low-density non-crystalline InGaZnO₄ (mass density 5.24 g/cm³), Zn atom (bonded to 4 O; 3.39 Å from the defect) at interstitial H (charge +1; as a hydroxyl; nearest metals Ga at 2.3 Å, Zn at 2.6 Å, In at 2.6 Å, Zn at 3.1 Å and Zn at 3.4 Å)
functional: LAK on r²SCAN geometries
remark: such values missed their lab check; a learned potential made the glass
⁶⁷Zn quadrupolar coupling constant C_Q: 26.0 MHz

amorphous oxide with a metal composition of In:Ga:Zn = 1:2:1, Zn atom (bonded to 4 O; 3.99 Å from the defect) at an O vacancy holding one H (charge +1; as H on metal; the missing O was bonded to 3 Ga; nearest metals Ga at 1.7 Å, Ga at 2.7 Å, Zn at 3.2 Å, Ga at 3.3 Å and Zn at 3.5 Å)
functional: HSE06 on r²SCAN geometries
remark: such values missed their lab check; a learned potential made the glass
⁶⁷Zn quadrupolar coupling constant C_Q: 38.2 MHz

amorphous oxide with a metal composition of In:Ga:Zn = 5:1:3, Zn atom (bonded to 4 O at 1.92 to 2.11 Å), pristine, quenched model 4
functional: DFT-r2SCAN
remark: such values missed their lab check; a learned potential made the glass
⁶⁷Zn quadrupolar coupling constant C_Q: 25.5 MHz
asymmetry parameter η of the electric field gradient tensor: 0.07

amorphous InZnO_x (In/Zn = 1/5), Zn atom (bonded to 4 O; 3.11 Å from the defect) at interstitial H (charge +1; as a hydroxyl; nearest metals Zn at 2.4 Å, In at 2.8 Å, Zn at 2.8 Å, Zn at 2.8 Å and In at 2.9 Å)
functional: HSE06 on r²SCAN geometries
remark: such values missed their lab check; a learned potential made the glass; includes a lasting rearrangement of the glass
⁶⁷Zn quadrupolar coupling constant C_Q: 23.8 MHz

amorphous oxide with a metal composition of In:Ga:Zn = 1:1:4, Zn atom (bonded to 4 O at 1.88 to 2.08 Å) (the 3rd highest in coupling of 3 such), pristine, quenched model 2
functional: LAK on r²SCAN geometries
remark: such values missed their lab check; a learned potential made the glass
⁶⁷Zn quadrupolar coupling constant C_Q: -23.5 MHz

amorphous In-Zn oxide (In:Zn = 1:3), Zn atom (bonded to 4 O at 1.90 to 2.04 Å) (the lower in coupling of 2 such), defect-free, quenched sample 2
functional: r²SCAN with semicore states
remark: such values missed their lab check; a learned potential made the glass
⁶⁷Zn quadrupolar coupling constant C_Q: 17.9 MHz